First-principles data

rev-vdW-DF2 predicts that the band of the Hf-O stretch of OH bonded to Hf (mixed with the motion of the slab's own bonds; the higher in wavenumber of 2 such; one mode per cell) at the reacting site after the step Hf-O-H* + SiH(NMe2)3 → Hf-O-SiH(NMe2)2* + HNMe2 (earlier: HfCl4 binds at O-H and loses Cl as HCl, then H2O replaces the grafted group's Cl with OH, releasing HCl (three times)) on hydroxylated (101) face of α-cristobalite SiO2 with 4.9 OH nm⁻² present as single silanols (simulation cell of 1.6 nm²) (remark: such values missed their lab check in r2SCAN+rVV10; the product may have lower forms; less sure, as it couples to atoms that were held) has a harmonic wavenumber of 655 1/cm.